ωB97X-D3(BJ) predicts that the transition state of the gas-phase oxidative addition Ir(Me-amd)(CO)2 + Si2H6 → Ir(Me-amd)(SiH3)2(CO)2 (singlet path; Me-amd: N,N'-dimethylacetamidinate) has a breaking Si-Si bond distance of 2.41 Å, a Mayer bond order of the scissile Si–Si bond of 0.90, an iridium–silicon distance in the shorter forming bond of 2.62 Å, a Mayer bond index of the shorter forming Ir–Si bond of 0.30, a longer forming Ir-Si bond length of 2.87 Å and an Ir-Si Mayer bond order of the longer forming bond of 0.12. B3LYP-D4/C-PCM gives the second transition state in the aqueous cleavage of the Si-Si bond of SiH(OH)-Si on an edge of a ten-atom cage cut from silicon and capped with H, as on a (100) face (a cluster model of silicon) by HF with H3O⁺ (3 further explicit waters, etchant at 1 mol/L, its parts already together, associative path; at this point: Si-Si breaks and 2 H transfers) a distance between the central Si and the leaving Si of 3.496 Å and an imaginary frequency (absolute value) of 56 cm^-1. B3LYP-D4/C-PCM predicts that the intermediate in the aqueous cleavage of the Si-Si bond of SiHF2-SiH3 (a cluster model of silicon) by HF with H3O⁺ (3 further explicit waters, etchant at 1 mol/L, its parts already together, associative path; at this point: adduct) has a distance between the central Si and the leaving Si of 2.352 Å. B3LYP-D4/C-PCM predicts that the second intermediate in the aqueous cleavage of the Si-Si bond of Si(OH)3-Si(SiH3)(GeH3)2 (a cluster model of SiGe) by OH⁻ (3 further explicit waters, etchant at 1 mol/L, associative path; at this point: with the bond broken and a new group on the center) has a distance between the central Si and the leaving Si of 4.047 Å.